Simulation summary

Formula; Symmetry; System; Theory; Result
diamond cubic Si; Fd-3m; B on Si's site next to interstitial F, charge 0, C1 but nearly Cs symmetry; RPBE at r2SCAN's lattice; "F–Si separation averaged over 2 neighbours of the defect's fluorine atom (64-site supercell, single-k-point sampling) 1.783 angstrom; B–Si separation averaged over 2 neighbours of the defect's boron atom (64-site supercell, single-k-point sampling) 2.043 angstrom"
sinoite (Si₂N₂O); -; F_O center, charge +1, Cs symmetry; r2SCAN; "average F–Si bond length over 2 bonds to the defect F 1.788 angstrom; net spin magnetic moment 0 Bohr magnetons"